Simulation summary

triclinic Cd3MgS2Se2Te4Zn4 (P1, No. 1) / vdW-DF2 (remark: doubtful: it includes the strain energy of another functional's geometry) / energy of mixing ΔE_mix (reference states: Zn2Cd2SSeTe2 and Mg2Zn2SSeTe2, both in space group P-4): 0.179 meV/atom